Simulation summary

At the r2SCAN level, a (1 1 0)-oriented zincblende aluminum monophosphide surface [No. 216] (film 3.9 angstroms in thickness) shows an EA of 3.7 eV. At the PBEsol level, a (10-10)-oriented Al3 As3 In3 P2 Sb1 surface [No. 157] (film 18.6 angstroms in thickness) shows an EA of 4.0 eV. At the HSE06@PBE level, a (11-20)-oriented Al1 Ga1 O3 surface [No. 148] (film 7.4 angstroms in thickness) shows an EA of 4.5 eV. According to HSE06@PBE, the (11-20) surface of In2AlSb3 [P3m1] (4.5 Å film) has an EA of 3.5 eV. According to LDA, a (11-20)-oriented ordered InP0.4As0.6 surface [No. 160] (film 4.2 angstroms in thickness) has an EA of 3.7 eV. At the AM05 level, a (1 1 0)-oriented F1 Hf1 N1 surface [No. 216] (film 9.1 angstroms in thickness) shows an EA of 1.6 eV. According to PBE, the (11-20) surface of GeSi3C3Sn [P3m1] (6.8 Å film) has an EA of 4.1 eV. According to PBEsol, a (11-20)-oriented 2H-germanium surface (hydrogen-terminated film, 8.0 Å thick) has an EA of 3.3 eV. According to PBE+D3(BJ), the (0001) face of quartz (silicon(IV) oxide) [No. 154] (film 5.4 angstroms in thickness) has an EA of 4.7 eV. In the lab, SiO2 (phase not stated) shows an electron affinity of 0.9 eV. According to HSE06@PBE, a (1 0 0)-oriented ordered Cs0.5Li0.5Br surface [No. 129] (film 7.8 angstroms in thickness) has an EA of 1.5 eV. At the LDA level, the (11-20) surface of Hg3SeTe2 [P3m1] (4.5 Å film) shows an EA of 3.7 eV. According to rev-vdW-DF2, a 2D form of Bi1 Ge1 Sb1 Te4 [No. 160] (layer number N = 1) has an EA of 4.3 eV. According to r2SCAN, a 2D form of H1 Si1 [No. 164] (layer count 2) has an EA of 2.9 eV. According to PBE, a (11-20)-oriented As2 In3 P1 surface [No. 156] (film 8.5 angstroms in thickness) has an EA of 4.0 eV. At the r2SCAN level, the (100) surface of tetragonal ZrOS [P4/nmm] (9.0 Å film) shows an EA of 4.2 eV. At the LDA level, the (11-20) surface of GaAlNP [R3m] (5.3 Å film) shows an EA of 4.8 eV.